{"compound": "HfSiTe", "space_group": "#129", "method": "rev-vdW-DF2", "volumetric mass density [g cm⁻³]": 8.43, "energy relative to competing phases [meV/atom]": -29, "DOS at EF [per eV per atom]": 0.22, "observed": "density = 8.47 g/cm³ (calculated from lattice parameters)"}